First-principles data

α-Ga2O3 (R-3c) doped with Ti on 6.25% of the Ga sites (2.6×10²¹ cm⁻³), neutral-dopant supercell, cell held at the pristine r2SCAN lattice, point symmetry 1 at the site, spin-orbit coupling omitted | LAK on r2SCAN geometries (remark: not checked against measurements; another form is close in energy, and other methods may prefer it) | band center of the lowest minority-spin Ti d-derived CB state above the valence-band maximum 5.62 eV | bottom of the lowest minority-spin Ti d level in the conduction band, above the valence band edge 5.42 eV | upper edge of the lowest minority-spin Ti d band in the conduction band, above the VBM 5.73 eV | filling of the lowest minority-spin Ti d level in the conduction band 0.0 % | Ti site-projected fraction of the lowest minority-channel Ti d-like CB state 83 %
3R-moly disulfide, gadolinium incorporated on the molybdenum sublattice (GdMo) | G₀W₀@r2SCAN + r2SCAN+rVV10 relaxation energies (remark: the carriers may be the host's own; not converged with the cell's size; not checked against measurements; 4f levels left out) | charge-state transition level (-1/-2) referenced to the VBM 0.77 eV
In-Ga-Zn oxide (amorphous, 1:1:4 metal atomic ratio), O atom (bonded to 2 In and 1 Ga; 3.36 Å from the defect) at an O vacancy with one H 4.2 Å away (charge -1; as H on metal; the missing O was bonded to 4 Zn; the metals nearest to the vacant site are Zn at 1.5 Å, Zn at 1.7 Å, In at 2.1 Å, Zn at 2.7 Å and Zn at 3.3 Å) | HSE06 on r2SCAN geometries (remark: such values missed their lab check; a learned potential made the glass; it may ionize in a larger cell; metals trap two of the electrons, and in HSE06 such forms are almost never as stable as charge +1) | C_Q (e²qQ/h) of ¹⁷O 4.98 MHz
the aqueous cleavage of the Ge-N bond of GeF3-NH2 (a cluster model of the oxidised surface of a nitride of Ge) by HF2⁻, 3 further explicit waters, etchant at 1 mol/L, a second alternative to the lowest path found, associative path | LC-ωPBE-D3(BJ)/SMD//B3LYP-D4 (remark: this method missed its lab check; rough, as a constrained structure stands in for a saddle) | Gibbs free energy barrier at 25 °C (largest rise from the reactants or any preceding minimum) 91.8 kJ mol⁻¹
Rh(111) (clean surface), surface Rh atom (bonded to H and 9 Rh; level with the adsorbate-free surface's top heavy atom; one of 2 alike) beside reacted SiH2 (split into SiH (on Rh) and H (on Rh)), coverage = 1.01/nm2 | r2SCAN ΔSCF on r2SCAN+rVV10 geometries (remark: its lab check passed, but had no case like this; other products may be lower) | BE(Rh 3d5/2) relative to the Fermi edge with single-line experimental calibration 306.81 eV | Rh 3d5/2 binding energy shift relative to the substrate peak -0.41 eV | initial-state contribution to the Rh 3d5/2 core-level shift relative to the substrate peak -0.46 eV | ΔBE_final(Rh 3d5/2) vs. substrate peak 0.05 eV
amorphous SiO2 surface model (OH coverage = 4.1 nm⁻²), band of the antisymmetric Mo-Cl stretch of Cl bonded to Mo (one mode per cell) at the reacting site after the step O-H* + (O)2MoCl3* → (O)3MoCl2* + HCl (earlier: MoCl5 binds at O-H and loses Cl as HCl, then the grafted group loses Cl as HCl to another O-H), lateral cell size 1.5 nm² | DFT (PBEsol) (remark: one small patch, and a learned potential made the glass; the product may have lower forms) | bond length averaged over the stretching bonds 2.259 angstrom
cassiterite (tin(IV) oxide), gallium-antimony pair (GaSn–SbSn), charge +1, spin 1/2, about Cs symmetry, nucleus: Ga with 6 O at 1.96 to 2.16 Å, part of the defect, 2.16 Å from the atom with the most spin | HSE06 hybrid DFT | ⁶⁹Ga nuclear quadrupole coupling eQV_zz/h 21.4 MHz | nuclear quadrupole coupling asymmetry η 0.23 | Voronoi spin population of the atom -0.007 electrons | PAW-sphere s spin population of the atom -0.002 electrons | local p-channel spin population (PAW-sphere projection) -0.004 electrons | Nd↑ − Nd↓ in the atom's PAW sphere -0.001 electrons
the gas-phase dissociative ionization e⁻ + BCl2(NC4H8) → BCl(NC4H8) + Cl⁺ + 2 e⁻, ligand: pyrrolidino | ωB97M-V//ωB97X-D3(BJ) (remark: not checked against measurements) | thermodynamic energy threshold E_thr at 0 K 18.30 eV
amorphous ternary oxide containing gallium and zinc in a mole ratio of 1 to 5, O atom (neighbours Ga at 1.89 Å (which has 5 O), Zn at 1.90 Å (4 O), Zn at 1.94 Å (4 O); 3.25 Å from the defect) at an O vacancy holding two H (charge 0; as two H on metals; the missing O was bonded to 1 Ga and 3 Zn; nearest metals Zn at 1.6 Å, Ga at 2.0 Å, Zn at 2.2 Å, Zn at 2.3 Å and Ga at 3.3 Å) | LAK on r2SCAN geometries (remark: such values missed their lab check; a learned potential made the glass) | C_Q (e²qQ/h) of ¹⁷O 3.75 MHz | asymmetry parameter of the nuclear quadrupole interaction 0.35
polar orthorhombic ZrO2 (space group Pca2_1) with 6.25% of the cations replaced by Y and 3.12% by W, 0 GPa, Zr29Y2WO64 quasirandom supercell, single configuration | r2SCAN+rVV10 (remark: not checked against measurements) | direction-averaged optical permittivity 5.06
SiCl2I2* scission to SiClI2* + Cl* on Si-terminated ZrSi2 (021) (axis convention c < a < b) | harmonic transition-state theory on RPBE//rev-vdW-DF2 (remark: the path may rise further; only an estimate, as no saddle converged; the reactant is unbound in this method, so this means little) | log10 of the forward rate coefficient in s⁻¹ at 200 °C 11.4 | log10 of the forward rate coefficient in s⁻¹ at 300 °C 11.5 | log10 of the forward rate coefficient in s⁻¹ at 400 °C 11.5
Co(0001) (clean surface), C atom (in CH3; bonded to 3 H, and to 3 Co of the surface) of the adsorbed product of the step AlMe3 → AlMe2* + Me*, coverage = 1.19/nm2 | r2SCAN ΔSCF on r2SCAN+rVV10 geometries (remark: not checked against measurements; the product may have lower forms) | C 1s CLS (reference: C bonded to 3 H and Al in TMAl gas, WF of the adsorbate-free surface added) -0.72 eV | initial-state part of the C 1s shift (relative to C bonded to 3 H and Al in gaseous AlMe3, after adding the adsorbate-free surface's work function) 2.50 eV | final-state (screening) part of the C 1s shift (relative to C bonded to 3 H and Al in gaseous AlMe3, after adding the adsorbate-free surface's work function) -3.22 eV
molybdenum monophosphide (space group P-6m2, #187), WC-type crystal, [2-1-10] shear loading on (0001), cell otherwise free to relax | r2SCAN meta-GGA (remark: not checked against measurements; in r2SCAN an instability sets in before the peak) | engineering shear strain at peak shear stress 28 %
an NbOI2-type monolayer of HfOBr2, in a form with no polar shift, on the polar form's lattice | r2SCAN+rVV10 (remark: not checked against measurements; it has no polar well) | E_tot − E_tot(polar) 0.0 meV per 8-atom cell
the aqueous cleavage of the Si-O bond of Si(CH2CH2CF3)(CH3)2-OSiH3 (a cluster model of a silylated oxide or low-k film) by HF with H3O⁺, 3 further explicit waters, etchant at 1 mol/L, its parts already together, direct path with no adduct | B3LYP-D4/C-PCM (remark: this method missed its lab check) | Gibbs free energy at 25 °C of the upper point relative to the lower point (points taken from the ωB97M-V barrier) 93.7 kJ mol⁻¹
decomposition of surface-bound CH3C(CH2)2NH2 to surface-bound CH3C(CH)(CH2)NH2 and hydrogen adatom on Pt(111) | rev-vdW-DF2 (remark: not checked against measurements) | surface reaction energy ΔE, each adsorbate in its own cell 0.64 eV
HfI3 adsorbed on the Hf/N termination of HfN(100) | rev-vdW-DF2 (remark: this method missed its lab check on binding energies) | free energy of adsorption with harmonic vibrational contributions at 200 °C and 10 Pa -3.13 eV | free energy of adsorption with harmonic vibrational contributions at 300 °C and 10 Pa -2.84 eV | free energy of adsorption with harmonic vibrational contributions at 400 °C and 10 Pa -2.55 eV
the reaction Ni(C2H4)Cl* → NiCl* + C2H4* on Ni(111) | rev-vdW-DF2 | breaking Ni-C bond distance at the TS 2.69 angstrom | ν_imag of the transition state (magnitude, slab frozen) 64 1/cm | Bader charge on the adsorbate in the transition state (net) -0.48 e | E_ZPE(TS) − E_ZPE(IS) -0.06 eV
Ru(C2H5)Cp(CO)2* → Ru(C2H4)Cp(CO)2* + H* on Ru(10-15) precovered with 8.9 CO per nm², simulation cell of 1.69 nm² in the surface plane | RPBE//rev-vdW-DF2 (remark: any barrier to entering the layer is left out) | transition-state energy referenced to the vapor-phase reactant 3.41 eV
Mo(C6H6)2 (g) + 12 O2 (g) = Mo (s) + 12 CO2 (g) + 6 H2 (g) | RPBE//rev-vdW-DF2 (remark: this method missed its lab check, putting depositions too far uphill) | reaction energy (electronic) -48.26 eV | reaction free energy at 200 °C with each gas at 1 bar -51.63 eV | reaction free energy at 300 °C with each gas at 1 bar -52.19 eV | reaction free energy at 400 °C with each gas at 1 bar -52.78 eV
amorphous ternary oxide containing gallium and zinc in a mole ratio of 5 to 1, O atom (bonded to 3 Ga; 2.71 Å from the defect) at an O vacancy (charge +2; the missing O was bonded to 3 Ga; nearest metals Ga at 1.9 Å, Ga at 2.2 Å, Ga at 2.3 Å, Ga at 3.0 Å and Ga at 3.5 Å) | HSE06 on r2SCAN geometries (remark: such values missed their lab check; a learned potential made the glass) | C_Q (e²qQ/h) of ¹⁷O 4.31 MHz
α-aluminum(III) oxide, beryllium incorporated on the aluminum sublattice (BeAl), charge 0, spin 1/2, about C1 symmetry, nucleus: O with 3 Al at 1.79 to 1.86 Å, 2.7 Å from the atom with the most spin | DD-PBE0 on HSE06 geometries | isotropic ¹⁷O HFCC -4.17 MHz | anisotropic ¹⁷O hyperfine coupling constant b (A∥ = a + 2b) -4.03 MHz | e²qQ/h for ¹⁷O 3.55 MHz | Voronoi spin population of the atom 0.020 electrons
copper (space group Fm-3m, #225), ordered alloy with lithium at a site fraction x = 1/16 on the copper sublattice, charge-neutral Cu15Li supercell (Im-3m) under uniaxial tensile stress along [110] | r2SCAN meta-GGA | elastic strain energy per atom under a tensile strain of 1% 0.5 meV/atom | elastic strain energy per atom under a tensile strain of 2.5% 2.8 meV/atom | elastic strain energy per atom under a tensile strain of 5% 9.5 meV/atom | elastic strain energy per atom under a tensile strain of 6.2% 13.6 meV/atom | elastic strain energy per atom under a tensile strain of 7.5% 17.9 meV/atom | elastic strain energy per atom under a tensile strain of 8.1% 20.0 meV/atom
amorphous ternary oxide containing indium and gallium in a mole ratio of 1 to 1, O atom (bonded to 2 In and 1 Ga at 1.83 to 2.17 Å), quenched structure 6, no defects | LAK on r2SCAN geometries (remark: such values missed their lab check; a learned potential made the glass) | C_Q (e²qQ/h) of ¹⁷O 4.77 MHz
gas-phase proton-transfer reaction TiFI3 + HF → TiF2I2 + HI | ωB97M-V//ωB97X-D3(BJ) (remark: this method missed its lab check on activation energies) | enthalpic barrier at 298 K from infinitely separated reactants along the singlet reaction path 29.4 kJ mol⁻¹
vanadium disilicide (space group P6_222, #180), free-standing (0001) nanofilm (thickness 1.48 nm), number of atomic layers N = 7 | PBEsol on rescaled r2SCAN geometries (remark: not checked against measurements) | energy ΔE above the bulk crystalline phase (T = 0 K) 0.252 eV/atom | (E − E_bulk)/A at 0 K (A the nominal surface area) 2.39 J/m2
bond-breaking step (CH3)2NNH2* → N(CH3)2* + NH2* on Ir(111) with a pre-adsorbed (Cp) layer of 1.9 nm⁻², simulation cell of 1.61 nm² in the surface plane | rev-vdW-DF2 (remark: this method missed its lab check on clean surfaces' barriers; the layer has a lower arrangement that the search missed) | forward activation barrier from the adsorbed reactant 0.23 eV
(Na, Ta) co-substituted perovskite CaTiO3 (4 Na on Ca sites and 4 Ta on Ti sites per 8 formula units), single quasirandom supercell, lattice fixed at its zero-stress parameters, P1 symmetry, a ≤ b ≤ c in pseudocubic notation, single-domain state at 0 K | r2SCAN+rVV10 with PBEsol's Born charges and ε∞ (remark: this method missed its lab check; the perovskite cell's tilts and polarity may come from its cation order; the cell is polar, so this may be a frozen ferroelectric's response; r2SCAN+rVV10 overestimates undoped CaTiO3's permittivity) | effective dielectric constant along the a axis over a ±1 MV/cm field range 108 | induced polarization P_ind (1 MV/cm, E ∥ a, stiffer sense) 9.38 μC cm⁻² | energy-storage density W at E = 1 MV/cm (E ∥ a, stiffer sense) 4.31 J/cm³
4H-carborundum, complex formed by vanadium incorporated on the silicon sublattice and a fluorine interstitial defect, 4H polytype, charge -1, spin 1/2, on the hexagonal site of Si, about Cs symmetry, nucleus: Si with 1 F at 1.88 Å and 4 C at 1.91 to 1.94 Å, 3.08 Å from the atom with the most spin, mean of 2 alike | DD-PBE0 on HSE06 geometries (remark: a mean over unlike nuclei or directions; the isotropic part lacks core polarization) | A_iso(²⁹Si) -27.4 MHz | anisotropic ²⁹Si hyperfine constant b (A∥ = a + 2b) -1.89 MHz
monoclinic ZrO2, space group P21/c, with Sr on 3.12% and Nb on 6.25% of cation sites, 0 GPa, Zr29Nb2SrO64 quasirandom supercell, single configuration | HSE06 hybrid DFT (remark: not checked against measurements) | computed band gap (counting any defect levels) 4.66 eV
amorphous ternary oxide containing gallium and zinc in a mole ratio of 1 to 2, O atom (neighbours Zn at 1.85 Å (which has 3 O), Ga at 1.87 Å (4 O), Ga at 1.91 Å (4 O); 1.99 Å from the defect) at an O vacancy (charge +2; the missing O was bonded to 1 Ga and 2 Zn; nearest metals Zn at 1.8 Å, Ga at 1.9 Å, Zn at 2.2 Å, Ga at 3.1 Å and Zn at 3.4 Å), 1 eV smearing, energy calibration from the experimental ZnO peak position | LAK with a full core hole on r2SCAN geometries (remark: such values missed their lab check; a learned potential made the glass; includes a lasting rearrangement of the glass) | O K-edge absorption onset at a cross section of 0.25 Mb 532.20 eV | center of gravity of the O K-edge absorption from 528 to 548 eV 538.80 eV | O K-edge XANES peak energy (peak 1 of 2) 533.4 eV | E_peak (O K-edge XAS, 2nd of 2 peaks) 537.0 eV
wurtzite zinc monoxide, bromine incorporated on the oxygen sublattice (BrO), minimum-energy configuration at every charge state | r2SCAN meta-GGA (remark: not checked against measurements) | minimum principal component of the elastic dipole tensor, charge state +1, Fermi level at the valence band maximum (positive for expansion) 16.3 eV | middle principal elastic dipole moment at charge +1, Fermi level at VBM (sign convention: positive expands the crystal) 17.0 eV | largest eigenvalue of the defect force-dipole tensor at charge +1, with the Fermi level at the valence band edge (positive when the defect expands the lattice) 17.0 eV